DFT results

r²SCAN gives a Ga atom (bonded to 4 O; to 5 O without the defect; 3.14 Å from the defect) at an O vacancy (charge 0; the missing O was bonded to 1 In, 1 Ga and 2 Zn; nearest metals Zn at 1.4 Å, Zn at 1.7 Å, In at 2.3 Å, Ga at 2.7 Å and Ga at 3.1 Å) in a-InGaZnO$_4$ cooled at a rate of 3 × 10¹² K/s (remark: not checked against measurements; a learned potential made the glass; includes a lasting rearrangement of the glass; with the core hole its sign may differ) an initial-state Ga 1s core-level binding energy shift relative to the Ga average in the defect-free film of 0.30 eV and a defect-induced initial-state shift in the Ga 1s binding energy of the same atom of 0.27 eV.